## TiPtSi (#62), cell parameters taken from ZrPtSi
DFT (LDA) results
density of states within about 0.4 eV of the Fermi level: 0.531 states/eV per atom